Q: What does AFQMC on cohesion (with the RPA's size correction) give for Mg2SrN2 in P-3m1?
A: The auxiliary-field QMC cohesive energy E_coh is 3.77 eV atom⁻¹ and the correlation share of E_coh is 48 %.

Experimentally, SrO (Fm-3m) has a cohesive energy of 239.8 kcal/mol (rock salt).
Q: What does AFQMC on cohesion (with the RPA's size correction) give for B1 SrO?
A: The auxiliary-field QMC cohesive energy E_coh is 5.222 eV atom⁻¹ and the correlation share of E_coh is 36 %.

Q: What does AFQMC on cohesion (with the RPA's size correction) give for stannite ZnCu2SiTe4 in I-42m?
A: The auxiliary-field QMC cohesive energy E_coh is 3.13 eV atom⁻¹ and the correlation share of E_coh is 54 %.

Task: estimate the AFQMC on cohesion (with the RPA's size correction) result for CaGeN2 in I-42d.
Answer: auxiliary-field QMC cohesive energy E_coh 4.659 eV atom⁻¹ and correlation share of E_coh 47 %

In experiments on MgF2 (P42/mnm), the cohesive energy is 363.7 kcal/mol, or 5.257 eV per atom (298 K).
Q: What does AFQMC on cohesion (with the RPA's size correction) give for alpha-PbO2-type MgF2?
A: The auxiliary-field QMC cohesive energy E_coh is 4.953 eV atom⁻¹ and the correlation share of E_coh is 22 %.

In the lab, YN (Fm-3m) shows a cohesive energy of 1197 kJ/mol (heats of formation).
Task: estimate the AFQMC on cohesion (with the RPA's size correction) result for rock-salt YN.
Answer: auxiliary-field QMC cohesive energy E_coh 6.50 eV atom⁻¹ and correlation share of E_coh 37 %

Task: estimate the AFQMC on cohesion (with the RPA's size correction) result for AlLiGeS4 in I-4.
Answer: auxiliary-field QMC cohesive energy E_coh 4.09 eV atom⁻¹ and correlation share of E_coh 36 %

Q: What does AFQMC on cohesion (with the RPA's size correction) give for CaMg2As2 in P-3m1?
A: The auxiliary-field QMC cohesive energy E_coh is 3.279 eV atom⁻¹ and the correlation share of E_coh is 38 %.

Task: estimate the AFQMC on cohesion (with the RPA's size correction) result for ilmenite AgSbO3 in R-3.
Answer: auxiliary-field QMC cohesive energy E_coh 3.90 eV atom⁻¹ and correlation share of E_coh 55.6 %

Q: What does AFQMC on cohesion (with the RPA's size correction) give for ordered Sr0.5Ca0.5Al2O4 in Imm2?
A: The auxiliary-field QMC cohesive energy E_coh is 6.198 eV atom⁻¹ and the correlation share of E_coh is 28 %.

In experiments on BaF2 (Fm-3m), the cohesive energy is 5.31 eV per atom (heats of formation).
Q: What does AFQMC on cohesion (with the RPA's size correction) give for fluorite-type BaF2?
A: The auxiliary-field QMC cohesive energy E_coh is 5.359 eV atom⁻¹ and the correlation share of E_coh is 25 %.

Q: What does AFQMC on cohesion (with the RPA's size correction) give for InCu2BS4 in I-4?
A: The auxiliary-field QMC cohesive energy E_coh is 4.06 eV atom⁻¹ and the correlation share of E_coh is 45 %.

Q: What does AFQMC on cohesion (with the RPA's size correction) give for BaLi2SiTe4 in I-42m?
A: The auxiliary-field QMC cohesive energy E_coh is 3.484 eV atom⁻¹ and the correlation share of E_coh is 38 %.

Q: What does AFQMC on cohesion (with the RPA's size correction) give for Ga3BN4 in Cm?
A: The auxiliary-field QMC cohesive energy E_coh is 4.87 eV atom⁻¹ and the correlation share of E_coh is 44.3 %.

Q: What does AFQMC on cohesion (with the RPA's size correction) give for Cs2TeS4 in C2/m?
A: The auxiliary-field QMC cohesive energy E_coh is 3.029 eV atom⁻¹ and the correlation share of E_coh is 55 %.

Q: What does AFQMC on cohesion (with the RPA's size correction) give for BeLiAs in P4/nmm?
A: The auxiliary-field QMC cohesive energy E_coh is 3.29 eV atom⁻¹ and the correlation share of E_coh is 38.6 %.

Q: What does AFQMC on cohesion (with the RPA's size correction) give for InSiSe3 in P-31m?
A: The auxiliary-field QMC cohesive energy E_coh is 3.643 eV atom⁻¹ and the correlation share of E_coh is 46 %.

Q: What does AFQMC on cohesion (with the RPA's size correction) give for AlSiP3 in Pnma?
A: The auxiliary-field QMC cohesive energy E_coh is 4.20 eV atom⁻¹ and the correlation share of E_coh is 49 %.

Task: estimate the AFQMC on cohesion (with the RPA's size correction) result for Ag2KCl3 in Immm.
Answer: auxiliary-field QMC cohesive energy E_coh 2.95 eV atom⁻¹ and correlation share of E_coh 34 %

Task: estimate the AFQMC on cohesion (with the RPA's size correction) result for Hg2GeSe4 in I-4.
Answer: auxiliary-field QMC cohesive energy E_coh 2.511 eV atom⁻¹ and correlation share of E_coh 59 %

Q: What does AFQMC on cohesion (with the RPA's size correction) give for BaNaBO3 in C2/m?
A: The auxiliary-field QMC cohesive energy E_coh is 5.64 eV atom⁻¹ and the correlation share of E_coh is 30 %.

Task: estimate the AFQMC on cohesion (with the RPA's size correction) result for Ca2BeN2 in C2/m.
Answer: auxiliary-field QMC cohesive energy E_coh 4.41 eV atom⁻¹ and correlation share of E_coh 41 %

Q: What does AFQMC on cohesion (with the RPA's size correction) give for Zn3NaKO4 in Cm?
A: The auxiliary-field QMC cohesive energy E_coh is 3.53 eV atom⁻¹ and the correlation share of E_coh is 42 %.

Q: What does AFQMC on cohesion (with the RPA's size correction) give for 3R-GaAgO2?
A: The auxiliary-field QMC cohesive energy E_coh is 4.25 eV atom⁻¹ and the correlation share of E_coh is 47 %.

Task: estimate the AFQMC on cohesion (with the RPA's size correction) result for GaZn2AgSe4 in I-42m.
Answer: auxiliary-field QMC cohesive energy E_coh 3.088 eV atom⁻¹ and correlation share of E_coh 42 %

Q: What does AFQMC on cohesion (with the RPA's size correction) give for Mg2AsN3 in Cmc21?
A: The auxiliary-field QMC cohesive energy E_coh is 4.136 eV atom⁻¹ and the correlation share of E_coh is 50 %.

Task: estimate the AFQMC on cohesion (with the RPA's size correction) result for GaZn2CuTe4 in I-42m.
Answer: auxiliary-field QMC cohesive energy E_coh 2.83 eV atom⁻¹ and correlation share of E_coh 49 %

Q: What does AFQMC on cohesion (with the RPA's size correction) give for CaSi7P10 in P1?
A: The auxiliary-field QMC cohesive energy E_coh is 4.223 eV atom⁻¹ and the correlation share of E_coh is 48 %.

Q: What does AFQMC on cohesion (with the RPA's size correction) give for Al2Sr3O6 in C2/m?
A: The auxiliary-field QMC cohesive energy E_coh is 5.598 eV atom⁻¹ and the correlation share of E_coh is 32 %.

Task: estimate the AFQMC on cohesion (with the RPA's size correction) result for InTlSe2 in R-3m.
Answer: auxiliary-field QMC cohesive energy E_coh 3.19 eV atom⁻¹ and correlation share of E_coh 51.5 %

Task: estimate the AFQMC on cohesion (with the RPA's size correction) result for Cd2CaSb2 in P-3m1.
Answer: auxiliary-field QMC cohesive energy E_coh 2.43 eV atom⁻¹ and correlation share of E_coh 54 %

Task: estimate the AFQMC on cohesion (with the RPA's size correction) result for InRbBr2 in R-3m.
Answer: auxiliary-field QMC cohesive energy E_coh 2.94 eV atom⁻¹ and correlation share of E_coh 34 %